With r2SCAN, we obtain for GaBAl3N5 (Cm) a ΔHf of -1.24 eV atom⁻¹.
With HSE06, we obtain for yttrium scandium aluminum oxide (Y3ScAl4O12) (Pm) a ΔHf of -3.46 eV atom⁻¹.
Calculations on Ga(Cu)⁰ (8-fold site) in Y-Cu-Ga compound YCu4Ga (Cmmm) (36-atom supercell, referenced to the pure elements) with r2SCAN yield an energy of formation of -0.52 eV.
Calculations on the (10-10) surface plane of K-Sr-Bi compound KSrBi (P63/mmc) (thickness t = 5.1 Å) with PBEsol yield a work function of 3.22 eV.
Calculations on the (001) surface of CaLaCuTe3 (P21/m) (9.6 Å film) with HSEsol yield a calculated minimum direct band gap of 1.495 eV.
With r2SCAN+D3(BJ), we obtain for a sheet of Sb4STe5 (Cm) (layer count 2) a calculated minimum direct band gap of 0.466 eV.
Calculations on YInZnS3 (Cmcm) with HSE06 yield a calculated width of the largest electronic gap close to EF of 2.617 eV and a calculated ε(lowest unoccupied) − ε(highest occupied) of 2.617 eV.
Calculations on the (100) surface plane of cadmium mercury sulfide (CdHgS2) (P-4m2) (thickness t = 14.5 Å) with HSE06 yield a calculated bandgap of 1.62 eV.